[PBEsol] cubic MgHf2In [Fm-3m]: atomic volume = 20.6 Å³/atom
[HISS] TiNi [Pmma], on the lattice of TiPd: mean density of states in a window of roughly ±0.2 eV centred on EF = 0.638 states/eV per atom, mean Fermi velocity ⟨vF⟩ = 2.852 10⁵ m/s
[PBEsol] tetragonal HfAs2 [P4/nmm]: atomic volume = 18.4 Å³/atom
[MACE-MPA-0 (machine-learned potential)] BaSrPd2As2 [P-3m1]: Hill shear modulus = 27.44 GPa, Hill-averaged Young's modulus = 71.74 GPa, second-order elastic constant C11 = 120.5 GPa, second-order elastic constant C12 = 67.19 GPa, second-order elastic constant C13 = 33.69 GPa, second-order elastic constant C33 = 77.19 GPa
[PBEsol] RbLiBr2 [Immm], at 6 GPa: frequency of the lowest Γ-point optical mode (negative values denote imaginary frequencies) = 51.00 cm-1, ε∞ (isotropic average) = 3.185, static refractive index n(0) averaged over directions = 1.785
[SevenNet-0 (machine-learned potential)] hexagonal NiGaO3 [P63/mmc] (remark: without LO-TO splitting): maximum zone-center phonon frequency (no LO-TO splitting) = 581 cm-1
[PBEsol] CrSi2 [Fddd], +3% biaxial strain in the (001) plane: frequency of the lowest Γ-point optical mode (negative values denote imaginary frequencies) = 167.1 cm-1
[PBEsol] orthorhombic MnFeAl3 [Cmcm]: formation enthalpy = -0.27 eV/atom